Simulation summary

1. clean W(110) surface, tetrakis(dimethylamido)hafnium adsorbed on a full inhibitor layer of butanoic acid (bound by nPrCOOH → C4H7O* + O* + ½ H2; 4.0 per nm²), 1.48 nm² periodic slab, gas held at 10 Pa: transition-state theory on rev-vdW-DF2//r2SCAN+rVV10 (remark: not checked against measurements; with estimated vibrations) log10 θ<sub>eq</sub> of the intact molecule at 250 °C, neglecting reactions -8.6
2. amorphous SiO2 with 4.1 OH per nm², (cyclopentadienyl)tris(dimethylamido)hafnium adsorbed on a full inhibitor layer of 1,3-dimethylimidazol-2-ylidene (bound by IMe + H* → C5H9N2*; 0.7 per nm²), 1.45 nm² cell, gas at 10 Pa: transition-state theory on optB88-vdW//r2SCAN+rVV10 (remark: not checked against measurements; one patch of a glass that a learned potential made; the slab has a lower form; with estimated vibrations) log10 θ<sub>eq</sub> of the intact molecule at 250 °C, neglecting reactions -8.4